First-principles data

crystal, symmetry, theory, result, observed
Zr2Ni3Rh3, Pmmm, r²SCAN, elastic constant C11 305 GPa; elastic constant C12 139 GPa; elastic constant C13 165 GPa; elastic constant C22 293 GPa; elastic constant C23 154 GPa; elastic constant C33 306 GPa, -
YSc2Se3, Immm, r²SCAN, mean Bader charge on yttrium atoms 1.70 e; mean Bader charge on scandium atoms 1.57 e; mean Bader charge on selenium atoms -1.61 e, -
K3PdSc2O6, C2/m, HSE06, highest Pd on-site moment magnitude within atom-centered spheres 0.56 μB; highest O on-site moment magnitude within atom-centered spheres 0.17 μB, -
A15 Mo3Ga, -, r²SCAN, "plasma frequency 4.33 eV; vF,rms 4.87 ×10⁵ m/s; ρ·λ 13.3 ×10⁻¹⁶ Ω m²", -
Sc3PdAl3Si2, P-62m, r²SCAN, 400–700 nm absorption cross section per volume of a sphere in water in the small-particle limit 12 μm²/μm³; 700–1350 nm absorption cross section per volume of a sphere in water in the small-particle limit 4.5 μm²/μm³, -
Mg6PdGa3, P2_1/m, r²SCAN, orbital-resolved DOS at EF for Pd 4d (eV⁻¹ per Pd atom) 0.10; orbital-resolved DOS at EF for Ga 4s (eV⁻¹ per Ga atom) 0.095; orbital-resolved DOS at EF for Ga 4p (eV⁻¹ per Ga atom) 0.41, -
C15 YPt2, -, r²SCAN, reflectivity at 450 nm 62 %; reflectivity at 550 nm 64 %; reflectivity at 633 nm 59 %; reflectivity at 650 nm 57 %, -
CuIn3Se5, P1, HSE06, calculated band gap 1.19 eV, CuIn3Se5 (ordered vacancy compound): band gap = 1.21 eV